P63mc MoN(10-10) on P213 ZrOS(100) / r2SCAN+rVV10 / potential step due to the interface dipole 0.33 eV